Simulation summary

* CaFe5P3 [Cmcm]: r²SCAN ΔH_f -0.50 eV/atom
* Pb8Zn(BO3)6 [R-3]: r²SCAN energy above the ground-state hull 6 meV/atom, atomization energy per atom 5.33 eV/atom, density ρ 7.11 g/cc, spin-orbit-corrected formation energy per atom -1.855 eV/atom
* Rb2PdWS4 [Fddd]: r2SCAN+rVV10 energy above the ground-state hull 15 meV/atom, atomization energy per atom 4.36 eV/atom, density ρ 4.52 g/cc, spin-orbit-corrected formation energy per atom -1.003 eV/atom
* C24H24MnN6O10 [P-1]: r2SCAN+rVV10 spacing between the uppermost valence band and the next one of like spin 0.61 eV, absolute VBM↑–VBM↓ separation 1.88 eV
* BaCo2Ga2 [Fddd]: r²SCAN density of states at the Fermi level 0.20 per eV per atom
* Fe2Nb2O7 [C2/m]: r2SCAN+U EFG V_zz (Fe) 18.3 ×10²¹ V/m², EFG asymmetry parameter η at the Fe site 0.45, EFG V_zz (Nb) -3.55 ×10²¹ V/m², EFG asymmetry parameter η at the Nb site 0.70, Nb NQCC (absolute value) 27.5 MHz, highest pure quadrupole resonance frequency of niobium 4.40 MHz
* ZnSb2F8 [C2/m], 121Sb Mössbauer spectrum: r2SCAN+rVV10 isomeric shift of Sb referred to InSb -7.62 mm/s, Sb quadrupole coupling constant 13.08 mm/s, EFG V_zz (Sb) -29.8 ×10²¹ V/m², EFG asymmetry parameter η at the Sb site 0.16
* ScNb2B4 [Immm]: r²SCAN absorption cross section per particle volume (C_abs/V) for a small sphere immersed in water, 400 to 700 nm 12 μm²/μm³, absorption cross section per particle volume (C_abs/V) for a small sphere immersed in water, 700 to 1350 nm 5.8 μm²/μm³